Calculated properties

rev-vdW-DF2 gives Pt(acac) adsorbed on Pt(111) (acac: acetylacetonate) a minimum Pt-Pt bond length between adsorbate and surface of 2.58 angstrom, a max. C-C bond length (adsorbate) of 1.50 angstrom, a d(Pt–O) in the adsorbate of 2.05 angstrom and a d(C–O) in the adsorbate of 1.29 angstrom.